* hexagonal Th₂NaS₃ (space group P6₃/mmc, No. 194), (0001) surface plane: r²SCAN work function φ 1.30 eV